DFT results

According to rev-vdW-DF2, SiHN(C(CH3)(NCH3))(CH3) adsorbed on Ru(10-11) (remark: some starts fell apart, so it may be short-lived) has a shortest bond from adsorbate N to surface Ru of 2.11 Å, a shortest bond from adsorbate C to surface Ru of 2.12 Å, a shortest bond from adsorbate Si to surface Ru of 2.47 Å, a longest C-N bond length within the adsorbate of 1.48 Å, a C-C bond length within the adsorbate of 1.51 Å and a N-Si bond length within the adsorbate of 1.87 Å.